First-principles data

## gaseous Et2O, name: diethyl ether
G0W0@ωB97X-D3(BJ)//ωB97X-D3(BJ) results
remark: not checked against measurements
binding energy of occupied level 11, counted from the highest, with levels of like energy grouped: 20.2 eV
binding energy of occupied level 12, counted from the highest, with levels of like energy grouped: 20.6 eV
binding energy of occupied level 13, counted from the highest, with levels of like energy grouped: 23.6 eV
binding energy of occupied level 14, counted from the highest, with levels of like energy grouped: 24.9 eV
binding energy of occupied level 15, counted from the highest, with levels of like energy grouped: 31.7 eV

## [Hf(C6H5O)(OH)(H2O)6]²⁺(aq), dodecahedral, singlet, ligand bound by 1 phenolic O; ligand, in any protonation state: phenolate
ωB97M-V/SMD//B3LYP-D4 with no outer waters results
HOMO energy: -8.568 eV
LUMO energy level (E_LUMO, potentially a diffuse state): 0.406 eV
solvation energy ΔE_solv in implicit solvent: -902.9 kJ/mol
dipole moment about the center of mass: 15.10 D

## Ru(CO)4 adsorbed on Ru(0001) with a precoverage of 7.9 CO nm⁻², periodic surface cell of 1.02 square nanometres
r²SCAN+rVV10//rev-vdW-DF2 results
remark: the same calculation in rev-vdW-DF2 missed its lab check on clean surfaces; a ligand is bound by another atom than usual; an adsorbed state may be short-lived; it may split as it lands
weakening of adsorption relative to the clean surface (positive if weaker): 0.90 eV

## monoclinic HfO2 (space group P2_1/c, No. 14), Ti–F complex (Ti_Hf–F_i), charge -2, spin 1/2, about C1 symmetry, nucleus: Hf with 7 O at 2.02 to 2.27 Å, 3.34 Å from the atom with the most spin
hybrid DFT (HSE06) results
remark: hardly checked against measurements for such a metal; the isotropic part lacks core polarization
¹⁷⁷Hf Fermi contact hyperfine interaction: 4.23 MHz
dipolar ¹⁷⁷Hf hyperfine coupling constant T (A∥ = a_iso + 2T): -0.14 MHz

## Co (space group Fm-3m, No. 225), step along [011] on the (100) surface, obtained from the unreconstructed stepped (7 -1 1) surface with single-layer steps and 8.6 Å terraces
RPBE on rescaled PBEsol geometries results
remark: the same calculation in r2SCAN+rVV10 missed its lab check
step formation energy E_step per unit cell along the step: 189 meV
ledge energy per unit length: 75.3 meV/Å

## silicon adatom on palladium (111)
DFT (PBEsol) results
remark: not checked against measurements
adsorption energy relative to the free atom (negative = bound): -6.478 eV

## c-Si, Pt–Na complex (Pt_Si–Na_i), charge 0, spin 1/2, about C1 symmetry, nucleus: Si with 4 Si at 2.35 to 2.36 Å, 5.93 Å from the atom with the most spin
DD-PBE0 on HSE06 geometries results
remark: the ground state is unsure
net spin within the atom's Voronoi cell: 0.028 electrons

## amorphous oxide of Ga and Zn in the atomic ratio 2:1, O atom (of a hydroxyl; neighbours Ga at 1.89 Å (which has 4 O), Zn at 2.15 Å (4 O), Zn at 2.15 Å (5 O); H at 0.977 Å; 0.98 Å from the defect) at interstitial H (charge +1; as a hydroxyl; nearest metals Ga at 2.3 Å, Zn at 2.6 Å, Zn at 2.6 Å, Ga at 3.1 Å and Zn at 3.1 Å)
DFT (r2SCAN) results
remark: such values missed their lab check; a learned potential made the glass
¹⁷O NMR quadrupolar coupling parameter C_Q: -6.17 MHz
EFG asymmetry parameter η: 0.83